DFT results

| crystal | symmetry | case | functional | remark | result |
|---|---|---|---|---|---|
| Ba4NiZn | P4/mmm | - | r²SCAN | doubtful: two programs disagree under PBEsol | mean distance from the Ni site to its 8 nearest neighbours 3.322 Å |
| ScNbMoGa | P4mm | biaxial ε∥ = -0.5%, (110) plane | PET-OMat-S (machine-learned potential) | - | volume 17.7 Å³ per atom |